Crystal	Space group	Method	Remark	Result
orthorhombic Al4 Fe1 Ru1	#65	PET-OMAD-S (machine-learned potential)	-	modulus of rigidity (Hill average) 97.28 GPa; Hill-averaged Young's modulus 241.9 GPa; highest zone-center phonon frequency of the computed cell 437.4 cm⁻¹; mixing energy relative to RuAl2 and FeAl2 in the I4/mmm structure 16.85 meV per atom; Poisson's ratio (Voigt–Reuss–Hill average) 0.243; longitudinal sound velocity vl (polycrystalline) 7.157 km s⁻¹
orthorhombic In1 S3 Sb1	#36	PET-OMat-S+D3(BJ) (machine-learned potential)	doubtful: the cell is unstable against strain in DFT	modulus of rigidity (Hill average) 12.97 GPa; Hill-averaged Young's modulus 34.72 GPa; Poisson's ratio (Voigt–Reuss–Hill average) 0.338
Mg2ScWS6	R3	PET-OMAD-S (machine-learned potential)	-	modulus of rigidity (Hill average) 37.00 GPa; Hill-averaged Young's modulus 96.51 GPa; C11 126.2 GPa; C12 55.55 GPa; C13 63.58 GPa; C33 121.8 GPa
cubic Fe4 Mg1 Ti1	#216	PET-OMat-S (machine-learned potential)	-	modulus of rigidity (Hill average) 79.26 GPa; Hill-averaged Young's modulus 192.5 GPa; C11 201.1 GPa; C12 68.05 GPa; C44 89.10 GPa; Poisson's ratio (Voigt–Reuss–Hill average) 0.214
Bi4SeTe5	C2/m	PET-OMat-S (machine-learned potential)	-	modulus of rigidity (Hill average) 12.49 GPa; Hill-averaged Young's modulus 30.96 GPa; Poisson's ratio (Voigt–Reuss–Hill average) 0.239; longitudinal sound velocity vl (polycrystalline) 2.275 km s⁻¹; speed of sound (shear waves, polycrystal) 1.331 km s⁻¹; θD from elastic constants 132.4 K
monoclinic C1 Cd1 N2	#12	DFT-r2SCAN	-	modulus of rigidity (Hill average) 23.72 GPa; Hill-averaged Young's modulus 65.90 GPa; Poisson's ratio (Voigt–Reuss–Hill average) 0.389; longitudinal sound velocity vl (polycrystalline) 5.246 km s⁻¹; speed of sound (shear waves, polycrystal) 2.233 km s⁻¹; θD from elastic constants 317.1 K
Rb2Sc2F4BrCl3	I4mm	DFT-HSE06	-	modulus of rigidity (Hill average) 22.20 GPa; Hill-averaged Young's modulus 56.59 GPa; highest zone-center phonon frequency of the computed cell 562.8 cm⁻¹; mixing energy relative to RbScF2Cl2 and RbScF2Br2 in the P4/mmm structure 1.829 meV per atom; Poisson's ratio (Voigt–Reuss–Hill average) 0.275; longitudinal sound velocity vl (polycrystalline) 4.866 km s⁻¹
hexagonal Au1 Ga1 N2 Zr4	#187	MACE-MPA-0 (machine-learned potential)	-	modulus of rigidity (Hill average) 63.47 GPa; Hill-averaged Young's modulus 167.2 GPa; C11 239.4 GPa; C12 104.2 GPa; C13 116.5 GPa; C33 221.0 GPa
Li2CrOBr5	Cm	DFT-PBEsol	-	modulus of rigidity (Hill average) 5.14 GPa; Hill-averaged Young's modulus 13.73 GPa; max. atomic spin moment ms 0.803 μB; Poisson's ratio (Voigt–Reuss–Hill average) 0.336; longitudinal sound velocity vl (polycrystalline) 2.473 km s⁻¹; speed of sound (shear waves, polycrystal) 1.228 km s⁻¹
rhombohedral Cd3 Ge8 Mg1	#166	MACE-MPA-0 (machine-learned potential)	-	modulus of rigidity (Hill average) 9.90 GPa; Hill-averaged Young's modulus 27.63 GPa; C11 62.42 GPa; C12 29.48 GPa; C13 35.13 GPa; C33 72.89 GPa
hexagonal C2 Hf1 Nb1	#187	MACE-MPA-0 (machine-learned potential)	-	modulus of rigidity (Hill average) 79.59 GPa; Hill-averaged Young's modulus 215.5 GPa; C11 364.2 GPa; C12 289.5 GPa; C13 118.2 GPa; C33 441.4 GPa
monoclinic Ca6 S2 Se3	#12	DFT-PBEsol	-	modulus of rigidity (Hill average) 31.82 GPa; Hill-averaged Young's modulus 77.95 GPa; highest zone-center phonon frequency of the computed cell 250.8 cm⁻¹; mixing energy relative to Ca6S5 and Ca6Se5 in the C2/m structure 6.183 meV per atom; Poisson's ratio (Voigt–Reuss–Hill average) 0.225; longitudinal sound velocity vl (polycrystalline) 5.334 km s⁻¹
tetragonal Cd2 Cs1 Rb1 Sb2	#99	PET-MAD-S 1.6 (machine-learned potential)	-	modulus of rigidity (Hill average) 11.35 GPa; Hill-averaged Young's modulus 28.44 GPa; C11 41.31 GPa; C12 8.18 GPa; C13 11.76 GPa; C33 28.11 GPa
tetragonal Pb3 Si5	#121	DFT-HSE06	-	modulus of rigidity (Hill average) 40.48 GPa; Hill-averaged Young's modulus 98.99 GPa; C11 98.35 GPa; C12 39.49 GPa; C13 40.48 GPa; C33 97.85 GPa
tetragonal Br1 F4 Li1	#82	PET-MAD-S 1.6 (machine-learned potential)	doubtful: it relaxed to a cell whose proportions differ from the given one's by over 8%	modulus of rigidity (Hill average) 7.67 GPa; Hill-averaged Young's modulus 20.33 GPa; C11 45.90 GPa; C12 3.31 GPa; C13 13.21 GPa; C33 25.88 GPa
hexagonal C1 Nb1 Sn1 Ti1	#187	PET-OMat-S (machine-learned potential)	-	modulus of rigidity (Hill average) 87.05 GPa; Hill-averaged Young's modulus 217.8 GPa; C11 245.3 GPa; C12 79.96 GPa; C13 101.4 GPa; C33 260.0 GPa
trigonal Nb1 Ni2 Ti1 Zn2	#164	SevenNet-0 (machine-learned potential)	-	modulus of rigidity (Hill average) 35.98 GPa; Hill-averaged Young's modulus 100.3 GPa; C11 250.9 GPa; C12 173.5 GPa; C13 113.2 GPa; C33 172.9 GPa
orthorhombic Cd4 S1 Se2 Te1	#38	DFT-PBEsol	-	modulus of rigidity (Hill average) 15.29 GPa; Hill-averaged Young's modulus 41.63 GPa; Poisson's ratio (Voigt–Reuss–Hill average) 0.361; longitudinal sound velocity vl (polycrystalline) 3.562 km s⁻¹; speed of sound (shear waves, polycrystal) 1.659 km s⁻¹; θD from elastic constants 181.7 K
tetragonal Ag2 Be1 Br4	#121	PET-OMAD-S (machine-learned potential)	-	modulus of rigidity (Hill average) 4.28 GPa; Hill-averaged Young's modulus 11.83 GPa; C11 19.66 GPa; C12 12.50 GPa; C13 18.45 GPa; C33 27.60 GPa
hexagonal N1 P1 V2	#194	PET-OMAD-S (machine-learned potential)	-	modulus of rigidity (Hill average) 115.9 GPa; Hill-averaged Young's modulus 296.8 GPa; C11 330.8 GPa; C12 113.6 GPa; C13 200.1 GPa; C33 376.1 GPa
MgAu2ZnSn	P3m1	PET-MAD-S 1.6 (machine-learned potential)	-	modulus of rigidity (Hill average) 16.17 GPa; Hill-averaged Young's modulus 45.15 GPa; C11 106.5 GPa; C12 56.60 GPa; C13 52.01 GPa; C33 118.1 GPa
CuAl2Si	P63/mmc	SevenNet-l3i5 (machine-learned potential)	doubtful: it relaxed to a cell whose proportions differ from the given one's by over 8%	modulus of rigidity (Hill average) 7.49 GPa; Hill-averaged Young's modulus 21.66 GPa; C11 136.5 GPa; C12 124.0 GPa; C13 68.43 GPa; C33 48.83 GPa
VS	P-6m2	PET-OMAD-S (machine-learned potential)	-	modulus of rigidity (Hill average) 119.9 GPa; Hill-averaged Young's modulus 292.4 GPa; C11 289.0 GPa; C12 97.54 GPa; C13 97.26 GPa; C33 420.3 GPa
Ti2Co2Ag	Immm	PET-OMat-S (machine-learned potential)	-	modulus of rigidity (Hill average) 26.44 GPa; Hill-averaged Young's modulus 74.74 GPa; Poisson's ratio (Voigt–Reuss–Hill average) 0.414; longitudinal sound velocity vl (polycrystalline) 4.929 km s⁻¹; speed of sound (shear waves, polycrystal) 1.891 km s⁻¹; θD from elastic constants 262.2 K